DFT results

compound & case & functional & remark & result \\
\hline
Al2O3 (amorphous, 7.2 surface OH per nm²) & surface O atom (bonded to H and 2 Al; donating an H bond to O; 2.5 Å below the adsorbate-free surface's top heavy atom) beside intact adsorbed Hf(OEt)4, surface coverage 0.45 nm⁻² & r2SCAN+rVV10 & one small patch, and a learned potential made the glass; the surface is metastable, as it has a lower form; a bond of the surface opens & bond length O-H 1.01 Å; bond length O-Al 1.80 Å; hydrogen-bond length from H to its acceptor (donated to O) 1.66 Å \\
hydroxylated wurtzite ZnO(0001) (5.6 bridging OH/nm²) & surface O atom (bonded to 2 H and Zn; donating an H bond to Cl, donating 2 H bonds to O; 0.6 Å above the adsorbate-free surface's top heavy atom) beside reacted Cl2 (split into Cl (on Zn) and Cl (on O and Zn)), surface coverage 0.92 nm⁻² & r2SCAN+rVV10 & the slab has an unscreened polarization field; other products may be lower & bond length O-H 1.00 Å; bond length O-Zn 2.03 Å; shortest hydrogen-bond length from H to its acceptor (donated to O) 1.68 Å; hydrogen-bond length from H to its acceptor (donated to Cl) 2.52 Å \\